{"formula": "bare NiAl(110) surface", "case": "surface Ni atom (bonded to 6 Al and 4 Ni, and to Si of the adsorbate; 0.1 Å below the adsorbate-free surface's top heavy atom; one of 2 alike) beside intact adsorbed SiCl2, coverage 1.08 per nm²", "xc": "r2SCAN on r2SCAN+rVV10 geometries", "Ni Bader charge (ground state) [e]": -1.61, "net Bader charge of the core-ionized nickel atom, core-hole charge included [e]": -0.84}
{"formula": "clean NiSi(010) slab (Miller indices referred to the Pnma cell with b shortest)", "case": "surface Ni atom (bonded to H and 4 Si, and to Al of the adsorbate; 0.1 Å above the adsorbate-free surface's top heavy atom) beside reacted AlHMe2 (split into CH4Al (on Ni and Si) and CH3 (on Si)), coverage 0.89 per nm²", "xc": "r2SCAN on r2SCAN+rVV10 geometries", "remark": "the thin slab distorts; the surface is metastable, as it has a lower form; other products may be lower", "Ni Bader charge (ground state) [e]": -0.55, "net Bader charge of the core-ionized nickel atom, core-hole charge included [e]": -0.17}